Calculated properties

the reaction RhCl(CO)* → RhCl* + CO* on Rh(211) precovered with 15.0 O per nm², 1.07 nm² cell; harmonic transition-state theory on optB88-vdW//rev-vdW-DF2 (remark: the same calculation in rev-vdW-DF2 missed its lab check on clean surfaces' barriers; the surface itself rearranges; the layer rearranges into a higher form than its reference, and a lower one may exist; an adsorbed state may be short-lived; the search may have missed a lower arrangement of the layer); base-10 logarithm of the per-site reverse rate constant in s⁻¹ at 300 °C and unit coverages: 2.1
the reaction SiBr2I2* → SiBrI2* + Br* on Si/Ti-terminated C54-TiSi2(131) (axes a < b < c); harmonic transition-state theory on optB88-vdW//rev-vdW-DF2 (remark: the same calculation in rev-vdW-DF2 missed its lab check on barriers; it probably has a faster way to split; an earlier saddle may be higher; a reactant or product has no intact minimum); base-10 logarithm of the per-site reverse rate constant in s⁻¹ at 300 °C and unit coverages: 0.3